Calculated properties

With transition-state theory on r2SCAN+rVV10 (no better than guessing on published processes), we obtain for the initial uptake of TiCl4 after the inhibitor acetic acid (100 Pa; a layer with a one-molecule gap in each cell wherever it stays) on bare TiN(100) versus amorphous SiO2 with 4.1 OH per nm² (precursor at 10 Pa) (remark: this method missed its lab check on sticking probabilities; first steps on ideal surfaces, not a film's selectivity; one patch of a glass that a learned potential made; the limits are for a further step that takes 1 s or no time; the slab has a lower form; this approach missed its lab check on selectivity; uptake on TiN(100) is rough) a lower limit of log10 of the uptake rate on TiN(100) over that on SiO2 (250 °C) of 1.6 and a upper limit of log10 of the uptake rate on TiN(100) over that on SiO2 (250 °C) of 4.5.